DFT results

crystal  symmetry  system  theory  remark  mean density of states in a window of roughly ±0.4 eV centred on E_F [states/eV per atom]
beta-Ti3Au  Pm-3n  Li substituting for Au, 1 in 8  r2SCAN meta-GGA  -  1.056
tetragonal CuGaS2  P4/mmm, No. 123  neutral S_Cu center, 32-atom supercell  r2SCAN meta-GGA  -  0.311
ZrTaSnSe6  P3m1  neutral Sn-on-Zr antisite, 36-atom cell  rev-vdW-DF2  doubtful  0.299
monoclinic TaTi2SnSe8  P2/m, No. 10  -  PBE+D3(BJ)  -  0.362